DFT results

r2SCAN predicts that Sc₂SiSe [#63] has a spin polarisation of the current, negative for the minority spin of 0.00 %, a lowest plasma frequency of any direction of 2.09 eV, a highest plasma frequency of any direction of 3.75 eV, a resistivity times mean free path of 21.8 10⁻¹⁶ Ω m², a resistivity times mean free path, along the best axis of 14.0 10⁻¹⁶ Ω m² and a resistivity times mean free path, along the worst axis of 42.9 10⁻¹⁶ Ω m².
r2SCAN gives PaZrTc₂ [#225] a width of the hyperbolic range of photon energy of 0.00 eV, a chroma C* of 1, a lightness L* of 82.1, a redness a* of -1, a yellowness b* of -1 and a least plasma energy over polarisations of 5.51 eV.
r2SCAN+rVV10 gives chalcopyrite silver aluminium telluride a shear modulus of 17 GPa and a Young's modulus of 46 GPa.
r2SCAN predicts that NaSc2S3 [P63/mmc] has a formation energy of -2.04 eV/atom.
HSE06 predicts that ZnNiSi2O6 [C2/c] has a computed band gap of 5.26 eV.
r2SCAN+rVV10 gives the tetragonal indium monotelluride(100) surface [#140] a surface energy of 0.30 J/m2.
r2SCAN predicts that YNi₂Ge₂ [#139] has a density of 7.34 g/cm³, an energy above competing phases of -44 meV/atom, a cohesive energy of 4.95 eV/atom and a states at Fermi level of 0.61 per eV per atom.
r2SCAN gives AuTl₃Bi [#136] a bulk modulus of 30 GPa.
Boltzmann equation in r2SCAN+U, with O's mass set to 64 gives double perovskite La₂NiTiO₆ (temperature: 300, mass of: O, mass: 64.0) (remark: without scattering by spins) a lattice thermal conductivity along b at 300 K by the Boltzmann equation in r2SCAN+U, with one element's mass changed of 3.04 W/(m K) and a lattice thermal conductivity along c at 300 K by the Boltzmann equation in r2SCAN+U, with one element's mass changed of 3.31 W/(m K).
derived from Berry phases for the Born charges (r2SCAN+rVV10) predicts that Na2MnSnS4 [C2] has a mean Born charge of Sn of 3.22 e.
r2SCAN gives Ti₂GeSi₃ [#20] a net magnetic moment of 0.00 μB/atom.
r2SCAN+U predicts that La₃SmCr₄O₁₂ [#6] (remark: 4f moments left out) has a largest atomic moment of 2.37 μB, a magnetisation of 0.00 T and a lead of parallel spins over the best other order of -55 meV per magnetic atom.
r2SCAN predicts that LiN [#71] (remark: without scattering by electrons; metallic, and in good metals electrons carry most of the heat; the lattice part leaves out scattering by electrons, so may be too high) has an electronic thermal conductivity by Wiedemann Franz at 300 K of 33.00 W/(m K), a lattice thermal conductivity along a at 300 K by the Boltzmann equation in r2SCAN of 12.61 W/(m K), a lattice thermal conductivity along b at 300 K by the Boltzmann equation in r2SCAN of 12.31 W/(m K), a lattice thermal conductivity along c at 300 K by the Boltzmann equation in r2SCAN of 8.51 W/(m K), a mean lattice thermal conductivity with one isotope of each element at 300 K by the Boltzmann equation in r2SCAN of 11.38 W/(m K) and a lattice thermal conductivity in its best direction at 300 K by the Boltzmann equation in r2SCAN of 12.61 W/(m K).
r2SCAN with independent particles and r2SCAN's gap, where absorption reaches 1 per μm gives Cs₄HfO₄ [#14] (gap: own, wavelength: 532, thickness: 500) (remark: by direct transitions alone, 0.80 eV above the indirect gap) a photon energy at which absorption reaches 1 per μm of 4.18 eV.
PBEsol with the coupling to phonons gives RhSi₂ [#225] a Sommerfeld coefficient γ of 3.95 mJ/(mol K²).
r2SCAN+U predicts that Rb₂NaCrF₆ [#225] (remark: the magnetic order is undecided) has a net magnetic moment of 0.30 μB/atom.
r2SCAN predicts that kagome Fe₃Sn₂ has a ratio of the second-greatest to the greatest of the three principal plasma energies of 1, a share of sunlight that a flat surface absorbs of 39 %, a transmittance of daylight through a film 10 nm thick of 24 %, a plasmonic quality −ε1/ε2 at 633 nm of 0.17, a reflectance at 633 nm of 58 % and a contrast of the reflectance between polarisations at 633 nm of 6 points.
r2SCAN gives FeNiAs [#6] a gain of a non-collinear order over the lowest collinear one of 0.0 meV per magnetic atom, a gain of a non-collinear order with the crystal held of 0.0 meV per magnetic atom, a gain of a non-coplanar order over the lowest flat or collinear one of 0.0 meV per magnetic atom, a gain of the lowest order found, collinear or not, over the try's own of 0.0 meV per magnetic atom, a net moment per magnetic atom with spins free to turn of 0.00 μB and a magnetisation with spins free to turn of 0.00 T.
an optimally tuned hybrid (PBE-based, with a spin-orbit correction) predicts that orthorhombic zinc monoarsenide has a computed excess of the least direct gap over the band gap, by the optimally tuned hybrid of 0.45 eV.
r2SCAN predicts that the Mn₂Pd₉Sb(001) surface [#123] has a surface energy of 1.29 J/m2.
Boltzmann equation in PET-MAD, on a structure that the potential relaxed and DFT didn't gives Na₃GeTe₃ [#14] (temperature: 300) a mean width of the phonons, as a share of their frequency, at 300 K by the Boltzmann equation in a learned potential of 17.98 %.
r2SCAN predicts that the (001) surface of ScPt2 [I41/amd] has a surface energy of 1.86 J/m2.
r2SCAN+U+rVV10 predicts that Cs₂KMoBr₆ [#225] has a volume of 36.2 Å³/atom.
r2SCAN gives YZr [#57] a net magnetic moment of 0.10 μB/atom.
HSE06 with spin-orbit coupling where it matters, over all directions gives Ag₂HgGeTe₄ [#82] a mean electron effective mass of 0.05 m_e.
r2SCANh predicts that InAl₃As₄ [#215] has a volume of 24.0 Å³/atom.
r2SCAN gives Ta₄SnC₂ [#63] a volume of 14.7 Å³/atom.
r2SCAN's bands fitted to HSE06's (with spin-orbit coupling) gives RuGa₂ [#70] (temperature: 600, bands: hse06, carriers: holes, doping: 19) a band gap of the bands used, in HSE06 with spin-orbit coupling of 0.60 eV.
phonons at Γ and the response to a field (r2SCAN+rVV10) predicts that yttrium sesquiselenide (Y₂Se₃) [#70] has a static permittivity, as AMSET was given it of 14.7 and a polar phonon's effective energy of 29 meV.
r2SCAN+rVV10 predicts that the (0001) surface of BaZnPb [P63/mmc] has a surface energy of 0.83 J/m2.
r2SCAN gives Rb₃Ag₂F₆ [#139] a density of 4.63 g/cm³, an energy above competing phases of 13 meV/atom, a cohesive energy of 3.39 eV/atom and a states at Fermi level of 0.15 per eV per atom.
r2SCAN+rVV10 predicts that Ca2Sb2Te5 [P-3m1] has a net magnetic moment of 0.00 μB/atom.